Calculations on an isolated Li solute atom in orthorhombic Co4Ir3 (Immm, orthorhombic) with r2SCAN yield a ΔH_sol(Li) of -0.16 eV, an enthalpy of solution of Li at saturation of 0.63 eV and a V(cell with one Li solute) − V(pristine cell) of 1.1 Å3.
With r2SCAN, we obtain for an isolated Li solute atom in tetragonal Fe5Ir4 (I4/mmm, tetragonal) a ΔH_sol(Li) of 0.01 eV, an enthalpy of solution of Li at saturation of 0.35 eV and a V(cell with one Li solute) − V(pristine cell) of -1.8 Å3.
Calculations on an isolated Li solute atom in orthorhombic FeCo2B (Pnma, orthorhombic) with r2SCAN yield a ΔH_sol(Li) of -0.05 eV, an enthalpy of solution of Li at saturation of -0.05 eV and a V(cell with one Li solute) − V(pristine cell) of -0.9 Å3.
With r2SCAN, we obtain for an isolated Li solute atom in tetragonal V5SiC2 (I4/mcm, tetragonal) a ΔH_sol(Li) of 1.44 eV, an enthalpy of solution of Li at saturation of 1.44 eV and a V(cell with one Li solute) − V(pristine cell) of -1.4 Å3.
Calculations on an isolated Li solute atom in cubic Co10GeB3 (Fm-3m, cubic) with r2SCAN yield a ΔH_sol(Li) of 0.11 eV, an enthalpy of solution of Li at saturation of 0.58 eV and a V(cell with one Li solute) − V(pristine cell) of 2.0 Å3.
With r2SCAN, we obtain for a dilute Li solute in PtGe64 (R-3m) a ΔH_sol(Li) of -2.33 eV, an enthalpy of solution of Li at saturation of -1.26 eV and a V(cell with one Li solute) − V(pristine cell) of -2.4 Å3.
Calculations on an isolated Li solute atom in orthorhombic TiFeGe2 (Pbam, orthorhombic) with r2SCAN yield a ΔH_sol(Li) of -0.32 eV, an enthalpy of solution of Li at saturation of 0.29 eV and a V(cell with one Li solute) − V(pristine cell) of -0.8 Å3.
With r2SCAN, we obtain for an isolated Li solute atom in hexagonal WRu3 (P63/mmc, hexagonal) a ΔH_sol(Li) of 1.02 eV, an enthalpy of solution of Li at saturation of 1.11 eV and a V(cell with one Li solute) − V(pristine cell) of -1.1 Å3.